Simulation summary

scandium rhodium aluminum silicide Sc₃RhAl₃Si₂ in P6̄2m, hexagonal, (303̄1)-oriented surface | r²SCAN | E_surf: 1.72 J/m²